First-principles data

An O atom (bonded to 2 Ga and 2 Zn at 1.90 to 2.06 Å) in amorphous Ga-Zn oxide (Ga:Zn = 1:1) (defect-free, quenched sample 5) was studied in r2SCAN with semicore states (remark: such values missed their lab check; a learned potential made the glass), where its nuclear quadrupole coupling constant C_Q of ¹⁷O equals -2.43 MHz.
Within r2SCAN+rVV10, a 2-atom iridium nucleus on the clean InP(110) surface (lowest energy found, reactions with the surface allowed) (remark: this method missed its lab check; an atom lies within the surface; it reacts with the surface, and a lower structure may well be missing) is found to have an Eb/n relative to isolated adatoms (positive = attractive) of 0.41 eV.
Within HSE06 hybrid DFT, a Co_Si center in 3C-CSi (3C polytype, charge -1, spin 2, about D2d symmetry, nucleus: C with 4 Si at 1.87 to 1.89 Å, 4.77 Å from the atom with the most spin, mean of 8 alike) is found to have a smallest-magnitude principal value of the ¹³C hyperfine tensor of 1.88 MHz, a middle principal component of the carbon-13 HFC tensor (ordered by magnitude) of 1.90 MHz, a ¹³C hyperfine principal value Azz (largest in magnitude) of 3.37 MHz and a core spin-polarisation contribution to the ¹³C Fermi contact term of -0.34 MHz.
MoO2Cl2 adsorbed on Si(111), with one OH on each top Si atom (coverage 0.87 per nm², reacted: split into MoOCl2 (on O) and O (on Si), 1 Mo-O bond opened) was studied in RPBE-D3//r2SCAN+rVV10 (remark: not checked against measurements; an idealized termination; other products may be lower), where its reactive adsorption energy E_ads vs. gas-phase adsorbate (more negative = stronger binding) equals -0.67 eV.
Within LAK on r2SCAN geometries, a Ga atom (bonded to 5 O at 1.90 to 1.98 Å) in amorphous ternary oxide containing indium and gallium in a mole ratio of 1 to 5 (pristine, quenched model 5) (remark: such values missed their lab check; a learned potential made the glass) is found to have a nuclear quadrupole coupling constant C_Q of ⁷¹Ga of -12.1 MHz.
Within ωB97M-V//ωB97X-D3(BJ), the gas-phase ion-pair formation e⁻ + Mg(OH)(hfac) → Mg(OH)⁺ + hfac⁻ + e⁻ (hfac: hexafluoroacetylacetonato) (remark: not checked against measurements) is found to have a 0 K thermochemical threshold energy of 8.73 eV.
Zn replacing Al near the interface of an amorphous Al2O3 layer on amorphous InGaZnO4 (0.4 Å deep in the a-Al2O3 layer measured from interface 2, bonded to 4 O) was studied in TASK (remark: one site in one model; involves a charge at which the stack's own anions bond to each other; not converged with the cell's size; the same calculation in HSE06 missed its lab check), where its effective correlation energy U_eff at charge state 0 equals 0.46 eV.
Within transition-state theory on HSE06-D3(BJ)//r2SCAN+rVV10 with a ωB97M-V cluster correction, the reaction O-H* + POCl3 → O-POCl2* + HCl (first ligand exchange) on α-cristobalite SiO2(101) with 4.9 single silanols per nm² (1.63 nm² cell) (remark: r2SCAN+rVV10 missed its lab check on barriers) is found to have a log10 of the pseudo-first-order rate constant (s⁻¹) for reaction of a free site with the gas at 1 Torr and 100 °C of -12.7, a log10 of the pseudo-first-order rate constant (s⁻¹) for reaction of a free site with the gas at 1 Torr and 200 °C of -10.0, a log10 of the pseudo-first-order rate constant (s⁻¹) for reaction of a free site with the gas at 1 Torr and 300 °C of -8.3, a log10 of the pseudo-first-order rate constant (s⁻¹) for reaction of a free site with the gas at 1 Torr and 400 °C of -7.0, a log10 k for the surface reaction of the adsorbed reactant (k in s⁻¹, 100 °C) of -10.1 and a log10 k for the surface reaction of the adsorbed reactant (k in s⁻¹, 200 °C) of -5.6.